Calculated properties

When the initial uptake of isopropoxodimethylaluminium after the inhibitor aniline (100 Pa; a layer with a one-molecule gap in each cell wherever it stays) on bare W(110) vs. a-SiO₂ (4.1 OH/nm²) (P_prec = 10 Pa) is calculated with transition-state theory on rev-vdW-DF2//r2SCAN+rVV10 (no better than guessing on published processes) (remark: this method missed its lab check on sticking probabilities; first steps on ideal surfaces, not a film's selectivity; one patch of a glass that a learned potential made; the reference surface relaxed to a lower form; the slab has a lower form; this approach missed its lab check on selectivity; uptake on SiO2 may be too high; uptake on W(110) may be too high), the log10 of the uptake selectivity for W(110) over SiO₂ (ratio of rates) at 150 °C is 0.0, the log10 of the uptake selectivity for W(110) over SiO₂ (ratio of rates) at 250 °C is 0.0 and the log10 of the uptake selectivity for W(110) over SiO₂ (ratio of rates) at 350 °C is 0.0.